Simulation summary

Task: estimate the HSE06 result for a (001)-oriented surface of brannerite-type magnesium metavanadate (outermost layer O, subsurface V, from the bulk band edges).
Answer: E_vac − E_VBM 8.13 eV

Q: What does r2SCAN give for the (101) surface of ZrTi2Ga4 [I4/mmm] (ending in 2 Ga over Ti)?
A: The surface energy γ is 1.54 J/m2.

Q: What does HSE06 give for a substitutional magnesium impurity at the hafnium site next to a hydrogen interstitial in hafnium oxide [Pca2₁] (remark: the host may rearrange around Mg_Hf–H_i(+2); a lower state of Mg_Hf–H_i(+2) may be missing; the host may rearrange around Mg_Hf(+1))?
A: The complex binding energy for Fermi level at the host's own trapped hole's level (energy cost of separating the pair) is 0.41 eV.

Q: What does r²SCAN+rVV10 give for the (-113) surface of C26H22Bi2Br6S4 [P-1] (ending in H over H2S, from the bulk band edges)?
A: The EA is 3.72 eV.

Q: What does r²SCAN+rVV10 with HSE06 band edges give for a substitutional lithium impurity at the cadmium site in ordered Mg₀.₅Cd₀.₅Te [P4̄m2] (in the growth limit that most favours this defect) (remark: further charges may be stable)?
A: The defect formation energy at the valence band maximum (q = +1) is 1.13 eV, the defect formation energy at the valence band maximum (q = 0) is 1.04 eV and the defect formation energy at the valence band maximum (q = -1) is 1.40 eV.

Q: What does r²SCAN+rVV10 give for the (10-12) surface of BaCa2Te3 [P-3m1] (ending in Te over BaCa2Te)?
A: The isotropic part of the surface stress tensor (positive for tension) is 0.7 N/m.

Q: What does r²SCAN with HSE06 band edges give for interstitial Fe in rhombohedral YOF [R-3m] (in the growth that favours it most) (remark: further charges may be stable)?
A: The defect formation energy at the valence band maximum (q = +4) is -5.09 eV, the defect formation energy at the valence band maximum (q = +3) is -4.12 eV, the defect formation energy at the valence band maximum (q = +2) is -2.53 eV, the defect formation energy at the valence band maximum (q = +1) is 0.14 eV and the defect formation energy at the valence band maximum (q = 0) is 5.59 eV.

Q: What does r²SCAN+rVV10 give for ZnCuCa₂ [R3m]?
A: The volume per atom is 27.4 Å3/atom.